formula  space group  case  method  remark  result
hexagonal AlN2P  P-6m2  -  DFT-LDA  -  electronic DOS in a window of about ±0.2 eV centered on the Fermi energy 0.378 states/eV per atom; average Fermi velocity 5.186 10⁵ m/s
rhombohedral Hf2N4TaZr  R-3m  -  DFT (PBEsol)  -  electronic DOS in a window of about ±0.2 eV centered on the Fermi energy 0.350 states/eV per atom
trigonal HfN3Ti2  P-3m1  -  DFT (PBE)  -  electronic DOS in a window of about ±0.2 eV centered on the Fermi energy 0.349 states/eV per atom
orthorhombic Ge2Pd2Ru3Si3  Cmmm  -  DFT (PBE)  doubtful  electronic DOS in a window of about ±0.2 eV centered on the Fermi energy 0.313 states/eV per atom
HfTiSi2  Pmmn  -  DFT (PBE)  -  electronic DOS in a window of about ±0.2 eV centered on the Fermi energy 0.460 states/eV per atom
TaWN2  Pmm2  +1.5% biaxial strain in the (100) plane  rev-vdW-DF2  -  electronic DOS in a window of about ±0.2 eV centered on the Fermi energy 0.410 states/eV per atom; average Fermi velocity 4.867 10⁵ m/s; ΔE vs. the undeformed cell 10.71 meV atom⁻¹; average of the two in-plane principal stresses (tension taken as positive) 10.43 GPa
V2O5  I4/mmm  on the lattice of Ta2O5  DFT (PBE)  -  electronic DOS in a window of about ±0.2 eV centered on the Fermi energy 0.389 states/eV per atom
cubic MoRuTaW  F-43m  +3% biaxial strain parallel to (001), zero out-of-plane strain  DFT (PBEsol)  -  electronic DOS in a window of about ±0.2 eV centered on the Fermi energy 0.835 states/eV per atom; average Fermi velocity 3.590 10⁵ m/s; ΔE vs. the undeformed cell 52.42 meV atom⁻¹; average of the two in-plane principal stresses (tension taken as positive) 17.08 GPa